[a collision-limit estimate on PBE0-D3(BJ)] the gas-phase reaction AsH2Br → AsH2 + Br (remark: not checked against measurements): log10 of an upper bound on the high-pressure rate constant in s⁻¹ (200 °C) = -12.4, log10 of an upper bound on the high-pressure rate constant in s⁻¹ (300 °C) = -7.5, log10 of an upper bound on the high-pressure rate constant in s⁻¹ (400 °C) = -4.0
[a collision-limit estimate on r2SCAN-D4//PBE0-D3(BJ)] gas-phase reaction WOBr4 → WOBr3 + Br (remark: not checked against measurements): log10 of an upper bound on the high-pressure rate constant in s⁻¹ (200 °C) = -7.1, log10 of an upper bound on the high-pressure rate constant in s⁻¹ (300 °C) = -2.8, log10 of an upper bound on the high-pressure rate constant in s⁻¹ (400 °C) = 0.2
[a collision-limit estimate on ωB97M(2)//PBE0-D3(BJ)] the gas-phase reaction In(NH2)2(NMe2) → In(NH2)(NMe2) + NH2 (remark: not checked against measurements): log10 of an upper bound on the high-pressure rate constant in s⁻¹ (200 °C) = -15.3, log10 of an upper bound on the high-pressure rate constant in s⁻¹ (300 °C) = -9.4, log10 of an upper bound on the high-pressure rate constant in s⁻¹ (400 °C) = -5.3
[a collision-limit estimate on r2SCAN-D4//PBE0-D3(BJ)] the gas-phase reaction GaH2Et → GaH2 + Et (remark: not checked against measurements): log10 of an upper bound on the high-pressure rate constant in s⁻¹ (200 °C) = -11.1, log10 of an upper bound on the high-pressure rate constant in s⁻¹ (300 °C) = -5.9, log10 of an upper bound on the high-pressure rate constant in s⁻¹ (400 °C) = -2.3
[a collision-limit estimate on ωB97M-V//PBE0-D3(BJ)] gas-phase reaction Ni(CO)4 → Ni(CO)3 + CO (remark: not checked against measurements; unsure, as CCSD(T) disagrees): log10 of an upper bound on the high-pressure rate constant in s⁻¹ (200 °C) = 7.8, log10 of an upper bound on the high-pressure rate constant in s⁻¹ (300 °C) = 9.7, log10 of an upper bound on the high-pressure rate constant in s⁻¹ (400 °C) = 10.9
[a collision-limit estimate on PBE0-D3(BJ)] gas-phase reaction Cr(C6H6)2 → Cr(C6H6) + C6H6 (remark: not checked against measurements): log10 of an upper bound on the high-pressure rate constant in s⁻¹ (200 °C) = 0.7, log10 of an upper bound on the high-pressure rate constant in s⁻¹ (300 °C) = 4.4, log10 of an upper bound on the high-pressure rate constant in s⁻¹ (400 °C) = 6.9
[a collision-limit estimate on CCSD(T)//PBE0-D3(BJ)] gas-phase reaction CoCp(C2Me2)(CO) → CoCp(CO) + butyne, C2Me2: 2-butyne, butyne: 2-butyne (remark: not checked against measurements; a large T1 diagnostic): log10 of an upper bound on the high-pressure rate constant in s⁻¹ (200 °C) = 4.7, log10 of an upper bound on the high-pressure rate constant in s⁻¹ (300 °C) = 7.2, log10 of an upper bound on the high-pressure rate constant in s⁻¹ (400 °C) = 9.0
[a collision-limit estimate on ωB97M(2)//PBE0-D3(BJ)] gas-phase reaction Ir(MeCp)(C2H4)2 → Ir(MeCp)(C2H4) + C2H4 (remark: not checked against measurements): log10 of an upper bound on the high-pressure rate constant in s⁻¹ (200 °C) = -4.4, log10 of an upper bound on the high-pressure rate constant in s⁻¹ (300 °C) = -0.3, log10 of an upper bound on the high-pressure rate constant in s⁻¹ (400 °C) = 2.5
[a collision-limit estimate on ωB97M-V//PBE0-D3(BJ)] gas-phase reaction In(NHMe)3 → In(NHMe)2 + NHMe (remark: not checked against measurements): log10 of an upper bound on the high-pressure rate constant in s⁻¹ (200 °C) = -9.7, log10 of an upper bound on the high-pressure rate constant in s⁻¹ (300 °C) = -4.7, log10 of an upper bound on the high-pressure rate constant in s⁻¹ (400 °C) = -1.1
[a collision-limit estimate on ωB97M(2)//PBE0-D3(BJ)] gas-phase reaction GaH2(SH) → GaH2 + SH (remark: not checked against measurements): log10 of an upper bound on the high-pressure rate constant in s⁻¹ (200 °C) = -23.8, log10 of an upper bound on the high-pressure rate constant in s⁻¹ (300 °C) = -16.6, log10 of an upper bound on the high-pressure rate constant in s⁻¹ (400 °C) = -11.6
[a collision-limit estimate on CCSD(T)//PBE0-D3(BJ)] gas-phase reaction TaCl4I → TaCl4 + I (remark: not checked against measurements): log10 of an upper bound on the high-pressure rate constant in s⁻¹ (200 °C) = -6.1, log10 of an upper bound on the high-pressure rate constant in s⁻¹ (300 °C) = -2.1, log10 of an upper bound on the high-pressure rate constant in s⁻¹ (400 °C) = 0.7
[a collision-limit estimate on ωB97M(2)//PBE0-D3(BJ)] gas-phase reaction Cu(acac)(NCMe) → Cu(acac) + MeCN, NCMe: acetonitrile, acac: acetylacetonato (remark: not checked against measurements): log10 of an upper bound on the high-pressure rate constant in s⁻¹ (200 °C) = 2.5, log10 of an upper bound on the high-pressure rate constant in s⁻¹ (300 °C) = 4.9, log10 of an upper bound on the high-pressure rate constant in s⁻¹ (400 °C) = 6.6